First-principles data

Within rev-vdW-DF2, the reaction Co(tmeda)Cl2* + Si* → Co(tmeda)Cl* + SiCl* on Co/Si-terminated CoSi2(110) (tmeda: tetramethylethylenediamine) is found to have a Co-Cl distance in the transition state (breaking bond) of 3.09 Å, a Cl-Si distance in the transition state (forming bond) of 2.76 Å, a magnitude of the transition state's imaginary frequency (rigid slab) of 65 cm-1, a net Bader charge on the adsorbate in the transition state of -0.16 e and a zero-point correction to the forward barrier of -0.02 eV.